Computed values

compound; space group; functional; heat of formation [eV atom⁻¹]
cubic Al3IrMo; P2_13, no. 198; r2SCAN; -0.31
monoclinic VIr2O7; P2_1/c, no. 14; r2SCAN+rVV10; -1.45
orthorhombic VY2Te5; Pbcm, no. 57; r2SCAN+rVV10; -1.18
monoclinic Bi2AgTe4; C2/m, no. 12; r2SCAN+rVV10; -0.19
monoclinic InZn4P5; Pm, no. 6; r2SCAN+rVV10; -0.24
Ag2RhSiSe5; P21; r2SCAN+rVV10; -0.33
trigonal Sc2CoCuO5; P3m1, no. 156; r2SCAN+U+rVV10; -2.54
monoclinic SrCuS2O6; C2/c, no. 15; r2SCAN; -1.66